{"compound": "NaAcS2", "space_group": "I41/amd, tetragonal", "method": "r2SCAN+rVV10", "theoretical density [g cm⁻³]": 4.79, "decomposition energy ΔEd (compound minus competing phases) [meV/atom]": -12, "cohesive energy (E_coh) [eV/atom]": 4.89}
{"compound": "YNiAl4Ge2", "space_group": "R-3m, rhombohedral", "method": "r2SCAN", "magnetic moment per atom [μB/atom]": 0.0}
{"compound": "LiScSe2", "space_group": "Fd-3m, cubic", "method": "r2SCAN+rVV10", "magnetic moment per atom [μB/atom]": 0.0}
{"compound": "BaY2Si3O10", "space_group": "P4/mmm", "method": "r2SCAN", "theoretical density [g cm⁻³]": 5.39, "decomposition energy ΔEd (compound minus competing phases) [meV/atom]": 247, "cohesive energy (E_coh) [eV/atom]": 6.49}
{"compound": "NbOBr3", "space_group": "Ama2, orthorhombic", "method": "r2SCAN+rVV10, averaged at 300 K", "mean hole effective mass mh* [mₑ]": 0.72}
{"compound": "LiIn3Bi", "space_group": "P4mm, tetragonal", "method": "r2SCAN+rVV10", "magnetic moment per atom [μB/atom]": 0.0}
{"compound": "Pt2HgBi", "space_group": "P-6m2", "method": "r2SCAN with the coupling to phonons", "r2SCAN Sommerfeld coefficient [mJ/(mol K²)]": 5.22}
{"compound": "pilsenite (Bi4Te3)", "space_group": "R-3m", "method": "HSE06 with spin-orbit coupling", "HSE06+SOC band gap [eV]": 0.00}
{"compound": "ZrTi2S6", "space_group": "C2/m, monoclinic", "method": "r2SCAN+rVV10", "remark": "without LO-TO splitting", "highest phonon wavenumber at q = 0 (without LO–TO splitting) [1/cm]": 374}
{"compound": "L21 PrCu2In", "method": "r2SCAN", "theoretical density [g cm⁻³]": 8.16, "decomposition energy ΔEd (compound minus competing phases) [meV/atom]": 47, "electronic density of states at the Fermi level N(EF) [per eV per atom]": 0.32}
{"compound": "PbTiO3", "space_group": "R3m, rhombohedral", "method": "r2SCAN", "effective mass of electrons [mₑ]": 2.18}
{"compound": "Ba2HgBi", "space_group": "Fm-3m, cubic", "method": "r2SCAN+rVV10", "theoretical density [g cm⁻³]": 7.63, "decomposition energy ΔEd (compound minus competing phases) [meV/atom]": 62, "cohesive energy (E_coh) [eV/atom]": 2.83, "electronic density of states at the Fermi level N(EF) [per eV per atom]": 0.91}